With TASK on r2SCAN geometries, we obtain for ZnO (P63mc) with Nb on 2.78% of the Zn sites (1.2×10²¹ cm⁻³) (periodic array of neutral dopants, at the undoped r2SCAN lattice, site symmetry m, no spin-orbit coupling) (remark: not checked against measurements; another form is close in energy, and other methods may prefer it) a mean energy of the lowest majority-spin Nb d level in the conduction band (above the valence band edge) of 2.98 eV, a bottom of the lowest majority-spin Nb d level in the conduction band (above the valence band edge) of 2.88 eV, a top of the lowest majority-spin Nb d level in the conduction band (above the valence band edge) of 3.06 eV, an occupation of the lowest conduction-band Nb d level in the majority spin channel of 99 % and a share on Nb of the lowest majority-spin Nb d level in the conduction band of 76 %.
Calculations on heavily doped InGaZnO4 (R3m) in which 1.4×10²¹ niobium atoms per cm³ replace 11.1% of the zinc atoms (periodically doped crystal, Ga and Zn segregated by layer, neutral dopants, cell held at the pristine r2SCAN size and shape, no spin-orbit interaction) with LAK on r2SCAN geometries (remark: not checked against measurements) yield a mean energy of the lowest majority-spin Nb d level in the conduction band (above the valence band edge) of 3.30 eV, a bottom of the lowest majority-spin Nb d level in the conduction band (above the valence band edge) of 3.23 eV, a top of the lowest majority-spin Nb d level in the conduction band (above the valence band edge) of 3.41 eV, an occupation of the lowest conduction-band Nb d level in the majority spin channel of 96 % and a share on Nb of the lowest majority-spin Nb d level in the conduction band of 76 %.
Calculations on InGaZnO4 (R3m) with Nb on 25% of the In sites (3.1×10²¹ cm⁻³) (crystal with Ga and Zn in separate layers, periodic array of neutral dopants, at the undoped r2SCAN lattice, site symmetry 3m, no spin-orbit coupling) with HSE06 on r2SCAN geometries (remark: not checked against measurements; another form is close in energy, and other methods may prefer it; its carriers are neither clearly free nor bound) yield a mean energy of the lowest majority-spin Nb d level in the conduction band (above the valence band edge) of 3.21 eV, a bottom of the lowest majority-spin Nb d level in the conduction band (above the valence band edge) of 3.17 eV, a top of the lowest majority-spin Nb d level in the conduction band (above the valence band edge) of 3.29 eV, an occupation of the lowest conduction-band Nb d level in the majority spin channel of 100 % and a share on Nb of the lowest majority-spin Nb d level in the conduction band of 80 %.